Computed values

Q: What does r2SCAN meta-GGA give for the layered hexagonal polymorph of AlN (kept unbuckled) with yttrium on 25% of all metal sites (those of one basal plane filled before the adjacent plane is started) (stress-free, Al36Y12N48 cell) (remark: not checked against measurements)?
A: The E − E<sub>wz</sub> is 322.9 meV per formula unit.

Task: estimate the DFT-LDA result for zinc blende GaN with P on 2.08% of the anion sites (stress-free, Ga48PN47 cell) (remark: not checked against measurements).
Answer: E − E<sub>wz</sub> 8.5 meV per formula unit

Task: estimate the r2SCAN+rVV10 result for Zn/Hf co-doped rocksalt Al<sub>0.75</sub>Sc<sub>0.25</sub>N with 4.17% Zn and 4.17% Hf on the cation sites (stress-free, one quasi-random Al32Sc12Hf2Zn2N48 cell) (remark: this method missed its lab check).
Answer: E − E<sub>wz</sub> 147.3 meV per formula unit

Q: What does DFT-LDA give for zinc blende AlN co-doped with 12.5% In and 12.5% La on the cation sites (stress-free, one quasi-random Al36In6La6N48 cell) (remark: not checked against measurements)?
A: The E − E<sub>wz</sub> is 46.7 meV per formula unit.

Q: What does DFT (PBEsol) give for a zb-AlN supercell whose cation sublattice is 2.08% titanium and whose anion sublattice is 2.08% carbon (stress-free, one quasi-random Al47TiCN47 cell) (remark: not checked against measurements)?
A: The E − E<sub>wz</sub> is 46.1 meV per formula unit.

Q: What does DFT (PBEsol) give for zinc blende GaN co-doped with 4.17% Sr and 4.17% Sn on the cation sites (stress-free, one quasi-random Ga44Sr2Sn2N48 cell) (remark: not checked against measurements)?
A: The E − E<sub>wz</sub> is 28.2 meV per formula unit.

Task: estimate the DFT (PBEsol) result for Mg/Si co-doped rocksalt Al<sub>0.75</sub>Sc<sub>0.25</sub>N with 4.17% Mg and 4.17% Si on the cation sites (stress-free, one quasi-random Al32Sc12Si2Mg2N48 cell) (remark: the same calculation in r2SCAN+rVV10 missed its lab check).
Answer: E − E<sub>wz</sub> 87.9 meV per formula unit

Q: What does DFT-LDA give for layered hexagonal (held flat) GaN with Ca on 33.3% of the cation sites and Nb on 16.7% of the cation sites (stress-free, one quasi-random Ga24Ca16Nb8N48 cell) (remark: not checked against measurements)?
A: The E − E<sub>wz</sub> is 95.3 meV per formula unit.

Q: What does DFT (PBEsol) give for zinc blende AlN co-doped with 8.33% Sr and 8.33% Zr on the cation sites (stress-free, one quasi-random Al40Sr4Zr4N48 cell) (remark: not checked against measurements)?
A: The E − E<sub>wz</sub> is 49.1 meV per formula unit.

Task: estimate the DFT-LDA result for Li/Al co-doped rocksalt ZnO with 16.7% Li and 16.7% Al on the cation sites (stress-free, one quasi-random Zn32Li8Al8O48 cell) (remark: the same calculation in r2SCAN+rVV10 missed its lab check).
Answer: E − E<sub>wz</sub> 48.2 meV per formula unit

Task: estimate the r2SCAN meta-GGA result for zinc blende ZnO co-doped with 4.17% Li and 4.17% Al on the cation sites (stress-free, one quasi-random Zn44Li2Al2O48 cell) (remark: not checked against measurements).
Answer: E − E<sub>wz</sub> 24.9 meV per formula unit

Task: estimate the r2SCAN+rVV10 result for Be/Ti co-doped rocksalt AlN with 4.17% Be and 4.17% Ti on the cation sites (stress-free, one quasi-random Al44Be2Ti2N48 cell) (remark: this method missed its lab check).
Answer: E − E<sub>wz</sub> 287.9 meV per formula unit

Q: What does DFT-LDA give for zinc blende Zn0.67Mg0.33O with uncompensated vacancies on 4.17% of the O sites (stress-free, one quasi-random Zn32Mg16O46 cell) (remark: not checked against measurements)?
A: The E − E<sub>wz</sub> is 24.9 meV per formula unit.

Task: estimate the DFT (PBEsol) result for layered hexagonal (held flat) GaN with Be on 16.7% of the cation sites and Si on 16.7% of the cation sites (stress-free, one quasi-random Ga32Be8Si8N48 cell) (remark: not checked against measurements).
Answer: E − E<sub>wz</sub> 459.4 meV per formula unit

Q: What does r2SCAN+rVV10 give for layered hexagonal AlN co-doped with 4.17 cat% B and 4.17 cat% Gd, held flat (stress-free, one quasi-random Al44B2Gd2N48 cell) (remark: not checked against measurements)?
A: The E − E<sub>wz</sub> is 273.4 meV per formula unit.

Q: What does r2SCAN+rVV10 give for rock salt AlN with Mg on 12.5% of the cation sites and Hf on 12.5% of the cation sites (stress-free, one quasi-random Al36Mg6Hf6N48 cell) (remark: this method missed its lab check)?
A: The E − E<sub>wz</sub> is 139.0 meV per formula unit.

Task: estimate the r2SCAN+rVV10 result for layered hexagonal ZnO co-doped with 16.7 cat% Na and 16.7 cat% In, held flat (stress-free, one quasi-random Zn32Na8In8O48 cell) (remark: not checked against measurements).
Answer: E − E<sub>wz</sub> 21.9 meV per formula unit

Task: estimate the HSE06 on r2SCAN+rVV10 geometries result for layered hexagonal (held flat) AlN with Mg on 25% of the cation sites and Zr on 25% of the cation sites, with the dopants filling whole columns along c (stress-free, Al24Mg12Zr12N48 cell) (remark: not checked against measurements).
Answer: E − E<sub>wz</sub> 62.8 meV per formula unit

Task: estimate the r2SCAN meta-GGA result for cubic zinc-blende Zn<sub>0.67</sub>Mg<sub>0.33</sub>O with In substituted on 8.33% of the cation sites and 4.17% of the cation sites left vacant for charge compensation (stress-free, one quasi-random Zn26Mg16In4O48 cell) (remark: not checked against measurements).
Answer: E − E<sub>wz</sub> 47.9 meV per formula unit

Task: estimate the DFT-LDA result for zinc blende Al0.67Sc0.33N with Hf on 8.33% of the cation sites and C on 8.33% of the anion sites (stress-free, one quasi-random Al28Sc16Hf4C4N44 cell) (remark: not checked against measurements).
Answer: E − E<sub>wz</sub> 150.6 meV per formula unit

Task: estimate the HSE06 on r2SCAN+rVV10 geometries result for zinc blende AlN with Ga on 4.17% of the cation sites and La on 4.17% of the cation sites (stress-free, one quasi-random Al44Ga2La2N48 cell) (remark: not checked against measurements).
Answer: E − E<sub>wz</sub> 49.0 meV per formula unit

Q: What does DFT-LDA give for zinc blende Al<sub>0.67</sub>Sc<sub>0.33</sub>N co-doped with 2.08% Mg and 2.08% Si on the cation sites (stress-free, one quasi-random Al30Sc16SiMgN48 cell) (remark: not checked against measurements)?
A: The E − E<sub>wz</sub> is 103.7 meV per formula unit.

Task: estimate the DFT (PBEsol) result for layered hexagonal GaN co-doped with 12.5 cat% Be and 12.5 cat% Hf, held flat (stress-free, one quasi-random Ga36Be6Hf6N48 cell) (remark: not checked against measurements).
Answer: E − E<sub>wz</sub> 307.1 meV per formula unit

Task: estimate the r2SCAN+rVV10 result for layered hexagonal GaN co-doped with 6.25 cat% Mg and 2.08 cat% W, held flat (stress-free, one quasi-random Ga44Mg3WN48 cell) (remark: not checked against measurements).
Answer: E − E<sub>wz</sub> 412.8 meV per formula unit